{"compound": "Cs3NdSb2O6", "space_group": "P-3m1, #164", "method": "r2SCAN", "remark": "4f moments left out", "net magnetic moment [μB per atom]": 0.0}
{"compound": "BeTe", "space_group": "F-43m", "method": "PBEsol", "net magnetic moment [μB per atom]": 0.0}
{"compound": "ordered Ta0.5Nb0.5B2", "space_group": "P6/mmm, #191", "method": "r2SCAN", "net magnetic moment [μB per atom]": 0.0}
{"compound": "Bi2BeO4", "space_group": "Fddd, #70", "method": "B3LYP", "net magnetic moment [μB per atom]": 0.0}